According to TASK on r²SCAN geometries, Sb-site-doped GaSb (F-43m) with 5.5×10²⁰ Se atoms per cm³ (3.12% of that sublattice) (periodic array of neutral dopants, at the undoped r2SCAN+rVV10 lattice, no spin-orbit coupling) (remark: not checked against measurements) has a Fermi level relative to the conduction band minimum in the rigid-band model of the undoped host with the same number of electrons of 0.546 eV and a g(EF) of the undoped host in the rigid-band model at equal electron concentration of 2.8e+21 per eV per cm³.
At the HSE06 on r²SCAN geometries level, cubic diamond (Fd-3m) with 3.12% substitution of C by As (dopant density 5.5×10²¹ cm⁻³) (periodic array of neutral dopants, at the undoped r2SCAN lattice, no spin-orbit coupling) (remark: not checked against measurements; the Fermi level is uncertain) shows a Fermi energy EF above the conduction-band minimum (CBM) of 0.617 eV.
According to TASK on r²SCAN geometries, Te-site-doped CdTe (F-43m) with 4.5×10²⁰ I atoms per cm³ (3.12% of that sublattice) (periodic array of neutral dopants, at the undoped r2SCAN+rVV10 lattice, no spin-orbit coupling) (remark: not checked against measurements; the sampled k-points may miss some valleys) has a height of the Fermi level above the conduction band bottom in the undoped crystal with the same free-electron density and a uniform neutralising background of 0.888 eV.
At the LAK on r²SCAN geometries level, ZnO:Bi (P6₃mc) with [Bi] = 5.9×10²⁰ cm⁻³ (1.39% of Zn sites) (periodic array of neutral dopants, at the undoped r2SCAN lattice, no spin-orbit coupling) (remark: not checked against measurements) shows a Fermi energy EF above the conduction-band minimum (CBM) of 0.717 eV.
According to HSE06 on r²SCAN geometries, BAs (F-43m) with Si on 3.12% of the B sites (1.1×10²¹ cm⁻³) (periodic array of neutral dopants, at the undoped r2SCAN lattice, no spin-orbit coupling) (remark: not checked against measurements) has a Fermi energy EF above the conduction-band minimum (CBM) of 0.298 eV.
According to TASK on r²SCAN geometries, Te-site-doped ZnTe (F-43m) with 2.8×10²⁰ Cl atoms per cm³ (1.56% of that sublattice) (periodic array of neutral dopants, at the undoped r2SCAN+rVV10 lattice, no spin-orbit coupling) (remark: not checked against measurements; the Fermi level is uncertain; the sampled k-points may miss some valleys) has a Fermi energy EF above the conduction-band minimum (CBM) of 0.587 eV.
According to TASK on r²SCAN geometries, InN:Te (P6₃mc) with [Te] = 4.5×10²⁰ cm⁻³ (1.39% of N sites) (periodic array of neutral dopants, at the undoped r2SCAN lattice, no spin-orbit coupling) (remark: not checked against measurements) has a height of the Fermi level above the conduction band bottom in the undoped crystal with the same free-electron density and a uniform neutralising background of 1.181 eV.
According to LAK on r²SCAN geometries, Zn2SnO4 (P4122) with 6.25% Ti substitution for Zn (1.5×10²¹ cm⁻³) (periodic array of neutral dopants, site beside 6 O, at the undoped r2SCAN lattice, site symmetry 2, no spin-orbit coupling) (remark: not checked against measurements) has a height of the Fermi level above the conduction band bottom in the undoped crystal with the same free-electron density and a uniform neutralising background of 1.366 eV.
According to TASK on r²SCAN geometries, Si-site P-doped Si3Ge (P-4m2, P/(P+Si) = 0.521%, N_P = 1.9×10²⁰ cm⁻³) (ordered alloy, periodic array of neutral dopants, site beside 4 Si, at the undoped r2SCAN lattice, site symmetry -42m, no spin-orbit coupling) (remark: not checked against measurements; another form is close in energy, and other methods may prefer it) has a Fermi level relative to the conduction band minimum in the rigid-band model of the undoped host with the same number of electrons of 0.267 eV and a g(EF) of the undoped host in the rigid-band model at equal electron concentration of 1.8e+21 per eV per cm³.
According to HSE06 on r²SCAN geometries, Y-doped cubic SrTiO3 (Pm-3m) with 6.25% of the Sr sites substituted (1.0×10²¹ cm⁻³) (periodic array of neutral dopants, at the undoped r2SCAN lattice, no spin-orbit coupling) (remark: not checked against measurements; forms that distort the whole host were lower) has a Fermi level relative to the conduction band minimum in the rigid-band model of the undoped host with the same number of electrons of 0.167 eV and a g(EF) of the undoped host in the rigid-band model at equal electron concentration of 1.1e+22 per eV per cm³.
At the HSE06 on r²SCAN geometries level, InN:Sn (P63mc, [Sn] = 2.0×10²¹ cm⁻³, 6.25% of In sites) (periodic array of neutral dopants, at the undoped r2SCAN lattice, no spin-orbit coupling) (remark: not checked against measurements) shows a Fermi energy EF above the conduction-band minimum (CBM) of 2.166 eV.
According to r²SCAN, Si-substituted GaSb (F-43m, Ga-site dopant fraction 6.25%, dopant concentration 1.1×10²¹ cm⁻³) (periodic array of neutral dopants, at the undoped r2SCAN+rVV10 lattice, no spin-orbit coupling) (remark: not checked against measurements; the sampled k-points may miss some valleys) has a Fermi energy EF above the conduction-band minimum (CBM) of 0.680 eV.
According to TASK on r²SCAN geometries, MgZnO2 (Pmc21) with Sb on 3.12% of the Mg sites (6.6×10²⁰ cm⁻³) (ordered alloy, periodic array of neutral dopants, at the undoped r2SCAN lattice, no spin-orbit coupling) (remark: not checked against measurements) has a Fermi energy EF above the conduction-band minimum (CBM) of 0.498 eV.
At the TASK on r²SCAN geometries level, Sb-site-doped InSb (F-43m) with 9.0×10²⁰ Te atoms per cm³ (6.25% of that sublattice) (periodic array of neutral dopants, at the undoped r2SCAN+rVV10 lattice, no spin-orbit coupling) (remark: not checked against measurements; the sampled k-points may miss some valleys) shows a height of the Fermi level above the conduction band bottom in the undoped crystal with the same free-electron density and a uniform neutralising background of 1.116 eV.
According to LAK on r²SCAN geometries, the Ia-3 phase of In2O3 with tellurium incorporated at 3.12% of its indium sites (9.5×10²⁰ dopants per cm³) (periodic array of neutral dopants, site beside 6 O, at the undoped r2SCAN lattice, site symmetry 3, no spin-orbit coupling) (remark: not checked against measurements; another form is close in energy, and other methods may prefer it) has a Fermi level relative to the conduction band minimum in the rigid-band model of the undoped host with the same number of electrons of 1.172 eV and a g(EF) of the undoped host in the rigid-band model at equal electron concentration of 1.6e+21 per eV per cm³.
According to TASK on r²SCAN geometries, Ga-site-doped GaSb (F-43m) with 2.7×10²⁰ Si atoms per cm³ (1.56% of that sublattice) (periodic array of neutral dopants, at the undoped r2SCAN+rVV10 lattice, no spin-orbit coupling) (remark: not checked against measurements) has a Fermi level relative to the conduction band minimum in the rigid-band model of the undoped host with the same number of electrons of 0.431 eV and a g(EF) of the undoped host in the rigid-band model at equal electron concentration of 2e+21 per eV per cm³.